First-principles data

Formula	System	Functional	Remark	Result
bare Ru(0001)	Ni atom (in C3NiO3; bonded to 3 C, and to 3 Ru of the surface) of the adsorbed product of the step Ni(CO)4 → Ni(CO)3* + CO*, coverage 0.99 per nm²	PBEsol ΔSCF on r2SCAN+rVV10 geometries	not checked against measurements; the product may have lower forms; less sure for a transition metal in a compound	Ni 2p3/2 BE shift from Ni with 4 bonded C neighbors in Ni(CO)4 vapor (WF of the adsorbate-free surface added) -3.94 eV
bare NiSi(010), in the setting Pnma, whose b is the shortest axis	surface Ni atom (bonded to 4 Si, and to Cl and Mo of the adsorbate; 0.3 Å above the adsorbate-free surface's top heavy atom) beside intact adsorbed MoOCl4, coverage 0.89 per nm²	RPBE ΔSCF on r2SCAN+rVV10 geometries	its lab check passed, but had no case like this; the thin slab distorts; the surface is metastable, as it has a lower form; at best metastable, as a reacted form is lower	Ni 2p3/2 binding energy shift relative to the substrate peak -0.74 eV
NiAl(110) (clean surface)	Ni atom (in C3NiO3; bonded to 3 C, and to 2 Ni and Al of the surface) of reacted Ni(CO)4 (split into C3NiO3 (on Al and Ni) and CO (on Ni)), at a coverage of 1.08/nm²	RPBE ΔSCF on r2SCAN+rVV10 geometries	not checked against measurements; other products may be lower; less sure for a transition metal in a compound	Ni 2p3/2 BE shift from Ni with 4 bonded C neighbors in Ni(CO)4 vapor (WF of the adsorbate-free surface added) -3.27 eV
bare RuAl(110)	Ni atom (bonded to 4 C, and to Al and 2 Ru of the surface) of intact adsorbed NiCp2, coverage 1.00 per nm²	RPBE ΔSCF on r2SCAN+rVV10 geometries	not checked against measurements; partly dissociated, with a bond stretched by over 18%; less sure for a transition metal in a compound	Ni 2p3/2 BE shift from Ni with 4 bonded C neighbors in Ni(CO)4 vapor (WF of the adsorbate-free surface added) -4.65 eV
gaseous bis(1-dimethylamino-2-propoxo)nickel (Ni(dmap)2)	Ni atom (bonded to 2 O and 2 N), isolated molecular species	HSE06 ΔSCF on r2SCAN+rVV10 geometries	its lab check passed, but lacked some of these elements; functionals disagree widely; less sure for a transition metal in a compound	nickel 2p3/2 core-electron binding energy shift (ΔCEBE) from Ni bonded to 4 C in gaseous Ni(CO)4 -1.63 eV